With HSE06, we obtain for trigonal TlGa$_3$Al$_2$Sb$_6$ (No. 156) a theoretical E$_g$ (direct) of 0.228 eV.
Calculations on rhombohedral Sn$_2$AsS (No. 166) with WC (remark: doubtful) yield an average electron speed at the Fermi level of 6.736 10⁵ m/s.